Formula	Space group	Functional	Net moment [μB/atom]
Ta3CoN	P-1	r2SCAN meta-GGA	0.0
BaTiIrO6	P312	r2SCAN meta-GGA	0.0
Y3IrO7	Cmcm	r2SCAN meta-GGA	0.0
NiRhPt	Cmcm	r2SCAN meta-GGA	0.7